Computed values

decomposition of surface-bound CH3CH2I to surface-bound CH3CHI and H on Ru(0001) with 9.8 coadsorbed O atoms per nm², slab cell with a surface area of 1.02 nm²
functional: rev-vdW-DF2
remark: this method missed its lab check on clean surfaces' barriers; the layer rearranges into a higher form than its reference, and a lower one may exist; the clean surface's value is doubtful
energy of the transition state less that on the clean surface, both relative to the gas: 1.39 eV

decomposition of surface-bound MoF6 to surface-bound MoF5 and F on Mo(110) with 14.3 coadsorbed Al atoms per nm², slab cell with a surface area of 1.12 nm²
functional: rev-vdW-DF2
remark: this method missed its lab check on clean surfaces' barriers; the saddle is mainly another motion than the bond's breaking; the clean surface's value is doubtful; it binds differently on the clean surface
energy of the transition state less that on the clean surface, both relative to the gas: -1.34 eV